Computed values

LaSeF (lanthanum fluoroselenide) [P6₃/mmc], (112̄0) facet, film 6.3 angstroms in thickness / LDA / ionisation energy: 4.8 eV
Sc2Te3 [P21/m], (010) surface, 6.1 Å film / LDA / calculated bandgap: 0.7 eV
Sn₃SbBi₃ [P1̄], neutral interstitial Bi, 28-site supercell / HSE06 / mean density of states in a window of roughly ±0.4 eV centred on EF: 0.458 states/eV per atom
Ba8Ir4AlGa3 [R3m] / PET-OMAD-S (machine-learned potential) / second-order elastic constant C11: 51.25 GPa / second-order elastic constant C12: 30.42 GPa / second-order elastic constant C13: -0.18 GPa / second-order elastic constant C33: -0.04 GPa / second-order elastic constant C44: -0.05 GPa / highest Gamma-point phonon wavenumber of the calculated cell: 298.7 cm⁻¹